DFT results

Within r²SCAN, cleavage on the (10-11) plane of SiC (P63mc) (4H polytype, cut between atomic planes 0.48 Å apart, with Si outermost on one side and C on the other) (remark: on a k-mesh that may miss the band edges) is found to have a calculated band gap (at a rigid opening of 0.15 Å) of 2.57 eV, a calculated band gap (at a rigid opening of 0.3 Å) of 2.36 eV, a calculated band gap (at a rigid opening of 0.45 Å) of 1.99 eV, a calculated band gap (at a rigid opening of 0.6 Å) of 1.54 eV, a calculated band gap (at a rigid opening of 0.8 Å) of 0.83 eV and a calculated band gap (at a rigid opening of 1.05 Å) of 0.09 eV.
Within HSE06, the Σ83 (735)[11-2] symmetric tilt grain boundary in diamond-cubic Si (remark: from thin grains and few k-points, so it can be tenths of an eV off) is found to have a calculated band gap of 1.50 eV, a highest occupied level relative to the bulk valence band maximum of -0.10 eV and a lowest empty level relative to the bulk conduction band minimum of 0.26 eV.
Within HSE06 on r2SCAN geometries, an ordered alloy with Si on 1 of 8 N sites in AlN (P6_3mc, #186) (hexagonal wurtzite, P3m1-symmetric Al8N7Si cell with no net charge, stretched along [0001], free of lateral and shear stress) (remark: on a coarse k-mesh that may miss the band edges) is found to have a band gap (from the highest filled to the lowest empty level, so zero if the guest adds carriers, at r2SCAN's highest stress) of 0.00 eV.
Within r²SCAN, an ordered alloy with Al on 1 of 4 Ga sites in GaN (P6_3mc, #186) (wurtzite phase, neutral P3m1 Ga3AlN4 cell with complete (0001) layers of Al, sheared on the (10-10) plane in the [-12-10] direction, remaining stresses relaxed to zero) (remark: on a k-mesh that may miss the band edges) is found to have a calculated band gap (from the highest filled to the lowest empty level, so zero if the guest adds carriers, at 0% shear strain) of 2.77 eV, a calculated band gap (from the highest filled to the lowest empty level, so zero if the guest adds carriers, at 1.4% shear strain) of 2.72 eV, a calculated band gap (from the highest filled to the lowest empty level, so zero if the guest adds carriers, at 3.5% shear strain) of 2.65 eV, a calculated band gap (from the highest filled to the lowest empty level, so zero if the guest adds carriers, at 7% shear strain) of 2.52 eV, a calculated band gap (from the highest filled to the lowest empty level, so zero if the guest adds carriers, at 10.5% shear strain) of 2.39 eV and a calculated band gap (from the highest filled to the lowest empty level, so zero if the guest adds carriers, at 14% shear strain) of 2.26 eV.
Within r²SCAN, an ordered alloy with Zn on 1 of 8 Ga sites in GaAs (F-43m) (neutral Ga7ZnAs8 cell of symmetry F-43m, in shear on (111) along [11-2], other stresses relaxed) (remark: on a k-mesh that may miss the band edges) is found to have a calculated band gap (from the highest filled to the lowest empty level, so zero if the guest adds carriers, at 38.5% shear strain) of 0.00 eV, a calculated band gap (from the highest filled to the lowest empty level, so zero if the guest adds carriers, at 42% shear strain) of 0.00 eV and a calculated band gap (from the highest filled to the lowest empty level, so zero if the guest adds carriers, at 45.5% shear strain) of 0.00 eV.
the Σ13 (510)[001] symmetric tilt grain boundary in diamond-cubic Ge was studied in HSE06 (remark: from thin grains and few k-points, so it can be tenths of an eV off; may depend on the cell's size), where its calculated band gap equals 0.78 eV, its highest occupied level relative to the bulk valence band maximum equals -0.26 eV and its lowest empty level relative to the bulk conduction band minimum equals -0.19 eV.
Within HSE06 on r2SCAN geometries, BN (F-43m, #216) (tensile axis ∥ [110], all other σij = 0) (remark: past the first instability in r2SCAN; on a coarse k-mesh that may miss the band edges) is found to have a band gap (at r2SCAN's highest stress) of 3.05 eV.
the Σ3 (110) twist grain boundary in rock-salt MgO was studied in HSE06 (remark: from thin grains and few k-points, so it can be tenths of an eV off; the two grains' band edges are offset, which narrows the gap), where its calculated band gap equals 4.64 eV, its highest occupied level relative to the bulk valence band maximum equals 0.21 eV and its lowest empty level relative to the bulk conduction band minimum equals -1.66 eV.
Within r2SCAN+rVV10 + spin-orbit coupling, free-standing monolayer 2H-MoSe2 is found to have a calculated band gap of 1.46 eV.
Within HSE06, the twin boundary on the (-301) plane of β-Ga2O3 (remark: from thin grains and few k-points, so it can be tenths of an eV off) is found to have a calculated band gap of 3.64 eV, a highest occupied level relative to the bulk valence band maximum of 0.22 eV and a lowest empty level relative to the bulk conduction band minimum of -0.33 eV.
Within G₀W₀@r2SCAN, free-standing monolayer ZrNCl (β) is found to have a calculated band gap of 3.54 eV.
Within HSE06, the Σ13 (431)[-111] symmetric tilt grain boundary in diamond-cubic C (remark: from thin grains and few k-points, so it can be tenths of an eV off; the cell has a built-in field) is found to have a calculated band gap of 5.36 eV, a highest occupied level relative to the bulk valence band maximum of -0.16 eV and a lowest empty level relative to the bulk conduction band minimum of -0.16 eV.
Within PBEsol, the (-131) twin plane in monoclinic HfO2 (remark: from thin grains and few k-points, so it can be tenths of an eV off) is found to have a calculated band gap of 4.13 eV.
the rutile TiO2 (101)[010] symmetric tilt grain boundary was studied in HSE06 (remark: from thin grains and few k-points, so it can be tenths of an eV off; may depend on the cell's size; a lower structure may exist), where its calculated band gap equals 3.54 eV, its highest occupied level relative to the bulk valence band maximum equals -0.06 eV and its lowest empty level relative to the bulk conduction band minimum equals 0.07 eV.